Computed values

PBE gives the (100) facet of scandium niobium silicide ScNbSi₂ (Pmn2₁) (3.7 Å film) an E_vac − E_CBM of 4.07 eV.
r2SCAN predicts that Ru2CoNi3Al6 (Cmmm) has a D(E) averaged from about 0.4 eV below to about 0.4 eV above E_F of 0.388 states/eV per atom.
PET-OMat-S (machine-learned potential) gives the (010) surface of Mn2PAs (Pmc21) (11.8 Å film) a γ_surf of 1.76 J m⁻².
MACE-MPA-0 (machine-learned potential) gives L10 PdPt (P4/mmm) a cell volume per atom of 15.4 Å³/atom.